First-principles data

Ga2InBaGe (C2, #5); mBEEF; density of states within about 0.2 eV of the Fermi level: 0.273 states/eV per atom
AgPt2Mo(110) slab (P4/mmm, #123), 3.9-Å-thick slab; DFT-r2SCAN (remark: doubtful); density of states within about 0.2 eV of the Fermi level: 1.015 states/eV per atom
Pt2ScY(110) slab (Fm-3m, #225), 9.5-Å-thick slab; DFT-r2SCAN; density of states within about 0.2 eV of the Fermi level: 0.565 states/eV per atom
RuO2 (C2/m, #12); DFT-PBEsol; density of states within about 0.2 eV of the Fermi level: 0.535 states/eV per atom
Ni2Co2GeSi3(110) slab (Fmm2, #42), 8.8-Å-thick slab; DFT-HSE06; density of states within about 0.2 eV of the Fermi level: 0.156 states/eV per atom; largest spin moment on one atom: 1.555 μB
V2GaC (P63/mmc), (10-10) surface, 5.0 Å film; r²SCAN+SOC; density of states within about 0.2 eV of the Fermi level: 0.668 states/eV per atom
CuClI (P-1, #2); PBEsol+D3(BJ); density of states within about 0.2 eV of the Fermi level: 0.565 states/eV per atom
In2Ag2AuPd2(100) slab (C2/m, #12), 9.1-Å-thick slab; DFT-r2SCAN; density of states within about 0.2 eV of the Fermi level: 0.390 states/eV per atom
Sc4C2SbTe(11-20) slab (P-6m2, #187), 8.6-Å-thick slab; DFT-HSE06; density of states within about 0.2 eV of the Fermi level: 0.097 states/eV per atom
AlIn2Sb3(100) slab (Pmmn, #59), 5.0-Å-thick slab; DFT-PBEsol (remark: doubtful); density of states within about 0.2 eV of the Fermi level: 0.300 states/eV per atom
GaAu3Mg4(110) slab (P4/mmm, #123), 6.9-Å-thick slab; r²SCAN+SOC (remark: doubtful); density of states within about 0.2 eV of the Fermi level: 0.317 states/eV per atom
Rh2FeGe(100) slab (I4/mmm, #139), 7.9-Å-thick slab; DFT-PBEsol; density of states within about 0.2 eV of the Fermi level: 0.896 states/eV per atom; spin polarisation near the Fermi level: -32.97 %; largest spin moment on one atom: 3.229 μB